{"compound": "bare AlN(10-10)", "system": "surface Al atom (bonded to 3 N, and to O of the adsorbate; 0.1 Å below the adsorbate-free surface's top heavy atom) beside intact adsorbed iPrOH, coverage 1.08 per nm²", "method": "HSE06 ΔSCF on r2SCAN+rVV10 geometries", "remark": "its lab check passed, but had no case like this; its calibration, in a metal, may not carry over; at best metastable, as a reacted form is lower", "core-level Al 2p3/2 binding energy (from the vacuum level of the adsorbate-free surface, calibrated to one measured line) [eV]": 78.02}
{"compound": "the gas-phase reaction B(iPr)3 → BH(iPr)2 + propene", "method": "transition-state theory on PBE0-D3(BJ)", "remark": "not checked against measurements; the saddle lies below the separated products", "log10 of the high-pressure rate constant in s⁻¹ (200 °C)": -1.8, "log10 of the high-pressure rate constant in s⁻¹ (300 °C)": 0.8, "log10 of the high-pressure rate constant in s⁻¹ (400 °C)": 2.6}